First-principles data

When monoclinic Ag2HgS2SnTe2 (space group C2) is calculated with r2SCAN+rVV10, the computed least direct gap with spin-orbit coupling is 0.16 eV.
When orthorhombic ordered CaTe0.8Se0.2 (space group Immm) is calculated with r2SCAN+rVV10, the computed least direct gap with spin-orbit coupling is 1.93 eV.
When cubic Nb3Sb2Te5 (space group I-43m) is calculated with DFT-r2SCAN, the computed least direct gap with spin-orbit coupling is 1.15 eV.
When cubic ordered BaHf0.5Zr0.5O3 (space group Fm-3m) is calculated with DFT-r2SCAN, the computed least direct gap with spin-orbit coupling is 3.88 eV.
We ran DFT-r2SCAN on monoclinic N2STe2Y4 (space group C2/m) and found that its computed least direct gap with spin-orbit coupling is 1.31 eV.
We ran DFT-r2SCAN on trigonal MgO6PdTe (space group P-31c) and found that its computed least direct gap with spin-orbit coupling is 2.11 eV.
When hexagonal MoTe6W2 (space group P-6m2) is calculated with r2SCAN+rVV10, the computed least direct gap with spin-orbit coupling is 0.70 eV.
When trigonal MoSe2Te4W2 (space group P3m1) is calculated with r2SCAN+rVV10, the computed least direct gap with spin-orbit coupling is 0.23 eV.
We ran DFT-r2SCAN on Cu2HgSiSe4 (space group I-42m) and found that its computed least direct gap with spin-orbit coupling is 0.19 eV.
We ran DFT-r2SCAN on monoclinic AgAuP3 (space group C2/m) and found that its computed least direct gap with spin-orbit coupling is 0.96 eV.
We ran r2SCAN+rVV10 on SrSnTe2 (space group P4/mmm) and found that its computed least direct gap with spin-orbit coupling is 0.32 eV.
When orthorhombic BaS5Sn2 (space group Pccn) is calculated with r2SCAN+rVV10, the computed least direct gap with spin-orbit coupling is 2.04 eV.
We ran r2SCAN+rVV10 on monoclinic Tl2(C2H2O4)(C2O4) (space group P2_1/c) and found that its computed least direct gap with spin-orbit coupling is 3.28 eV.
We ran DFT-r2SCAN on trigonal O8S2ScTl (space group P-3m1) and found that its computed least direct gap with spin-orbit coupling is 4.75 eV.
We ran DFT-r2SCAN on trigonal Hg2S3Zn (space group P3m1) and found that its computed least direct gap with spin-orbit coupling is 0.35 eV.
When monoclinic AuSbTe (space group C2/c) is calculated with r2SCAN+rVV10, the computed least direct gap with spin-orbit coupling is 0.47 eV.